crystal & case & functional & remark & impurity segregation energy with respect to a substitutional lattice site in bulk RuAl (negative if bound) [eV] \\
\hline
Mo substituting for Ru at the Σ3 (111)[1-10] symmetric tilt grain boundary in CsCl-type RuAl & substituting for Ru 2.6 Å from the boundary plane, one solute atom per 0.62 nm² & r2SCAN & not checked against measurements & -0.63 \\